otherwise hydrogen-covered 4H-SiC(11-20), reaction C2H5* → H* + C2H4(g) (β-hydride elimination; the group's β H atom goes to the Si atom that bore the alkyl) at two bonded surface atoms (Si-C2H5 and C-H), 1.07 nm² slab cell by HSE06-D3(BJ)//r2SCAN+rVV10 with a CCSD(T) cluster correction (remark: not checked against measurements) => ΔE_rxn (separated products) 1.47 eV, pre-desorption reaction energy (to adsorbed products) 1.24 eV, desorption energy of the gaseous product 0.24 eV
decomposition of surface-bound CCHCCH2O to surface-bound CCHCCHO and hydrogen adatom on Ru(10-11) by r2SCAN+rVV10//rev-vdW-DF2 (remark: not checked against measurements) => energy change of the surface reaction, each species adsorbed on its own -0.41 eV
H2_ads + O_ads -> OH_ads + H_ads on Mo3Si(110) (Si-terminated) by optB88-vdW//rev-vdW-DF2 (remark: not checked against measurements) => energy change of the surface reaction, each species adsorbed on its own 0.20 eV
amorphous MoO3 with 4.1 OH per nm² (a model of molybdenum's native oxide), reaction MoO2Cl2 → MoO2Cl* + Cl*, 1.46 nm² cell by rev-vdW-DF2//r2SCAN+rVV10 (remark: not checked against measurements; one patch of a glass that a learned potential made; the product isn't quite the equation's) => final-state energy with products adsorbed, relative to reactants at infinite separation -0.46 eV